First-principles data

Task: estimate the RPBE result for a nanosheet of ordered Zr₀.₅Ti₀.₅Se₂ (-1% biaxial strain in its plane) (remark: doubtful: the k-mesh, or the interpolation on it, may be too coarse).
Answer: work function 5.2 eV

Task: estimate the mBJ result for Cd₃Be₂S₅ (cadmium beryllium sulfide) [R3m].
Answer: electron effective mass m* 0.31 m₀

Task: estimate the optB88-vdW result for MgZr₁₁Si₈ (magnesium zirconium silicide) [P4/m] (remark: doubtful: it includes the strain energy of another functional's geometry).
Answer: ΔH_f -0.8 eV per atom

Q: What does GFN1-xTB (tight binding) give for CuPt-ordered InP₀.₅As₀.₅ (+1% biaxial strain in the (0001) plane)?
A: The strain energy E_s is 1.663 meV atom⁻¹ and the direction-averaged in-plane stress σ_ip (positive for tension) is 0.969 GPa.

Q: What does HSE06 give for cotunnite-type magnesium hydride?
A: The calculated direct band gap is 4.455 eV.

Q: What does MACE-MPA-0 (machine-learned potential) give for Cr₃AlN (chromium aluminum nitride) [Pm3̄m]?
A: The incompressibility is 217 GPa.

Task: estimate the GGA-PBE result for W₂TeS₆O₃ [Cmmm].
Answer: calculated bandgap 0.0 eV

Q: What does PET-MAD-S 1.6 (machine-learned potential) give for Mg5HgSe2Te4 [P3m1]?
A: The lowest ω_opt(Γ) (< 0 if imaginary) is 19.12 cm⁻¹.